Task: estimate the r2SCAN+rVV10 result for Rb2AuCdO [P21/m].
Answer: reflectance (λ = 450 nm) 26 %, reflectance (λ = 550 nm) 28 %, reflectance (λ = 633 nm) 37 % and reflectance (λ = 650 nm) 39 %

Q: What does DFT (r2SCAN) give for SrIrAl2 [R-3m]?
A: The C11 is 218 GPa, the C12 is 64.4 GPa, the C13 is 14.5 GPa, the C33 is 115 GPa, the C44 is 23.2 GPa and the C14 is 17.4 GPa.

Q: What does DFT (r2SCAN) give for intermetallic VNi3Zn2 [#123]?
A: The interband ε2 at 3 eV is 15 and the interband ε2 at 5 eV is 7.7.

Task: estimate the r2SCAN+rVV10 result for BiSbP [#2].
Answer: real part of the dielectric function at 633 nm 6.8 and imaginary dielectric function ε2(633 nm) 28

Task: estimate the DFT (r2SCAN) result for the 193Ir Mössbauer parameters of intermetallic La2Ir3GaAl4 [#115].
Answer: site-averaged isomer shift δIS (rel. to Ir metal) 1.27 mm/s

Task: estimate the DFT (r2SCAN) result for Ti3Te [Pm-3m].
Answer: real part of the dielectric function at 633 nm -1.7 and imaginary dielectric function ε2(633 nm) 23

Task: estimate the DFT (r2SCAN) result for the strontium ytterbium tantalum oxide Sr2YbTaO6 [#14].
Answer: mean net atomic charge of Sr from Bader analysis 1.62 e, mean net atomic charge of Yb from Bader analysis 2.14 e, mean net atomic charge of Ta from Bader analysis 3.00 e and mean net atomic charge of O from Bader analysis -1.40 e

Task: estimate the DFT (r2SCAN) result for intermetallic Y2Ni2Cu3 [#12].
Answer: optical absorption per unit volume of a small spherical particle in water between 400 and 700 nm 18 μm²/μm³ and optical absorption per unit volume of a small spherical particle in water between 700 and 1350 nm 5.1 μm²/μm³